First-principles data

Crystal & Case & Method & Remark & Stable charge across the gap of In0.5Ga0.5As [e] \\
\hline
V_O–F complex near the Al2O3/In0.5Ga0.5As(110) interface & 0.3 Å into the amorphous Al2O3 from interface 1, the upper (110) face of In0.5Ga0.5As against Al2O3 & TASK & one site in one model; shallow levels aren't counted & 1 \\